First-principles data

When delta-gallium (R-3m, no. 166) (geometry optimized at the r²SCAN level) is calculated with r2SCAN + SOC, the mean Fermi velocity is 10.2 ×10⁵ m/s.